{"compound": "amorphous oxide with a metal composition of In:Ga:Zn = 3:1:1", "system": "Ga atom (with a share of the trapped electrons; neighbours O at 1.87, 1.91 and 1.95 Å; nearest metal In at 2.63 Å; 1.64 Å from the defect) at an O vacancy with one H 4.0 Å away (charge -1; as H on metal; the missing O was bonded to 2 In and 2 Zn; the metals nearest to the vacant site are Ga at 1.6 Å, In at 1.6 Å, Zn at 2.1 Å, Ga at 3.2 Å and Zn at 3.4 Å)", "method": "LAK ΔSCF on r²SCAN geometries", "remark": "not checked against measurements; a learned potential made the glass; it may ionize in a larger cell; metals trap two of the electrons, and in HSE06 such forms are almost never as stable as charge +1; without the cell's charged background, about 0.2 eV higher per unit of positive charge", "core-level Ga 2p binding-energy shift (relative to its element's mean in the defect-free film) [eV]": -0.44}
{"compound": "bare Ru(0001)", "system": "band of the rock of CH3 bonded to N (the 2nd highest in wavenumber of 3 such; one mode per cell) at the reacting site before the step NMe2* → MeN=CH2* + H* (earlier: NMe2 is adsorbed alone), 1.0 nm² cell", "method": "rev-vdW-DF2", "remark": "not checked against measurements", "infrared intensity (per cell, field normal to the surface) [km/mol]": 0.0}
{"compound": "elementary step TaCl5* → TaCl4* + Cl* on the Al-terminated (110) surface of Al3Ta at a preadsorbed Al coverage of 17.2 nm⁻²", "system": "1.4 nm² cell", "method": "harmonic transition-state theory on r²SCAN+rVV10//rev-vdW-DF2", "remark": "the same calculation in rev-vdW-DF2 missed its lab check on clean surfaces' barriers; no saddle was found on the path; may be too fast, as any rise to the separated fragments isn't counted", "log10 of the reaction probability per collision from the gas (300 °C)": 0.0}
{"compound": "rutile (titanium dioxide)", "system": "vanadium dopant on a Ti site, net spin 1 μB at charge 0 and 2 μB at charge -1", "method": "HISS", "remark": "depends on the cell's size; this method missed its lab check", "transition level above valence band (0/-1) [eV]": 2.29, "transition level below conduction band (0/-1) [eV]": 1.86}
{"compound": "Ta4N5", "space_group": "I4/m", "system": "Pt dopant on a Ta site, rich limits set by the pure elements or spontaneous vacancies, ignoring other compounds", "method": "RPBE on r²SCAN geometries", "remark": "not checked against measurements", "solution energy (Ta-rich, Pt from bulk Pt) [eV]": 4.98, "solution energy (N-rich, Pt from bulk Pt) [eV]": 3.21}
{"compound": "the aqueous cleavage of the Al-N bond of Al(OH)2(H2O)-NH2 (a cluster model of AlN) by H3PO4", "system": "3 further explicit waters, etchant at 1 mol/L, a path on which the metal first binds the new group", "method": "ωB97M-V/C-PCM//B3LYP-D4", "remark": "this method missed its lab check; includes the metal's uptake of water; the metal may hold too few waters", "Gibbs energy of the reactant complex relative to the separated reactants (25 °C) [kJ/mol]": -17.1, "Gibbs energy of the first transition state relative to the separated reactants (Al-O forms, 25 °C) [kJ/mol]": 11.6, "Gibbs energy of the intermediate relative to the separated reactants (with the bond whole and a new group other than water on the metal, 25 °C) [kJ/mol]": -43.4, "Gibbs energy of the second transition state relative to the separated reactants (Al-N breaks and H transfer, 25 °C) [kJ/mol]": -16.9, "Gibbs energy of the product complex relative to the separated reactants (25 °C) [kJ/mol]": -46.3}
{"compound": "gaseous NF2Cl", "system": "name: chlorodifluoroamine", "method": "binary-encounter-Bethe (BEB) theory on G0W0 levels//ωB97X-D3(BJ)", "remark": "not checked against measurements", "electron energy at the peak of the ionization cross section [eV]": 98}
{"compound": "hafnium silicate", "space_group": "I41/amd", "system": "Mn dopant on a Hf site, net spin 3 μB at charge 0 and 4 μB at charge -1", "method": "HSE06", "remark": "from an extrapolated curve; such barriers missed their lab check, and real ones can be far lower", "classical capture barrier from the configuration-coordinate curves (hole capture at charge -1) [eV]": 0.00}
{"compound": "intermediate in the aqueous cleavage of the Si-Ge bond of Si(OH)-Ge at a corner of a ten-atom cage cut from silicon and capped with H, as on a (111) face, with Si elsewhere (a cluster model of SiGe) by OH⁻", "system": "3 further explicit waters, etchant at 1 mol/L, direct path with no adduct; at this point: with the bond broken and a new group on the center", "method": "B3LYP-D4/C-PCM", "Si-Ge distance (bond to the leaving group) [Å]": 3.448}
{"compound": "the aqueous cleavage of the Si-Si bond of SiF3-SiH2OH (a cluster model of silicon) by water", "system": "3 further explicit waters, in pure water, associative path", "method": "DLPNO-CCSD(T)/CBS//B3LYP-D4 plus ωB97M-V/SMD solvation", "remark": "this method missed its lab check", "Gibbs energy of the product complex relative to the separated reactants (25 °C) [kJ/mol]": -101.7}
{"compound": "O-precovered Ir(111) (7.4 O per nm²) with adsorbed Ir(CH2CHCH2)3", "system": "1.61 nm² cell", "method": "r²SCAN+rVV10//rev-vdW-DF2", "remark": "the same calculation in rev-vdW-DF2 missed its lab check on clean surfaces", "adsorption energy (negative if bound) [eV]": -1.61}
{"compound": "fluorinated (111) surface of cubic bixbyite Y2O3, 3.1 F atoms/nm²", "system": "ligand transfer F* + SiHCl(CH3)2 → Cl* + SiHF(CH3)2, which hands Cl to a top Y atom (originally bonded to 3 O and 3 F), 1.94 nm² cell", "method": "r²SCAN+rVV10", "remark": "the reagent may bind far more strongly at the surface's O", "zero-point correction to the activation barrier (from the adsorbed state) [eV]": 0.00, "zero-point correction to the adsorption energy before reaction [eV]": 0.02}